Simulation summary

At the r²SCAN+rVV10 level, the reaction MoCl5 → MoCl4* + Cl* at a full inhibitor layer of aniline (bound by aniline → C6H6N* + ½ H2; 3.3 per nm²) on clean (101̄0) surface of ruthenium (0.92 nm² supercell) (remark: its electronic state is in doubt; r2SCAN+rVV10's magnetism here may be an artefact; the inhibitors move aside, over an unknown barrier) shows a qB(reacting Ru, TS) from Bader charge analysis of 0.27 e, a qB(reacting Mo, TS) from Bader charge analysis of 1.87 e and a qB(reacting Cl, TS) from Bader charge analysis of -0.54 e.